First-principles data

formula & space group & functional & direct absorption coefficient at 589 nm [per μm] \\
\hline
CaLaO$_{6}$Ti$_{2}$ & Pc & r2SCAN+U shifted to the HSE06 gap & 7.1 \\
AuBrCl$_{2}$Rb & C2/m & r2SCAN+rVV10 shifted to the HSE06 gap & 42 \\
As$_{2}$Cu$_{2}$Na$_{3}$Rb & Pm & r2SCAN shifted to the HSE06 gap & 18 \\
Ga2ZrI6 & R-3 & r2SCAN+rVV10 shifted to the HSE06 gap & 38 \\
C$_{28}$H$_{22}$Br$_{4}$O$_{4}$ & P$\bar{1}$ & r2SCAN+rVV10 shifted to the HSE06 gap & 26 \\
Cl$_{6}$CsHgNb & P312 & r2SCAN+rVV10 shifted to the HSE06 gap & 26 \\
Ba8Ni6N7 & C2/c & r2SCAN shifted to the HSE06 gap & 31 \\
RbKAs$_{3}$ (rubidium potassium arsenide) & Fmmm, orthorhombic & r2SCAN+rVV10 shifted to the HSE06 gap & 23 \\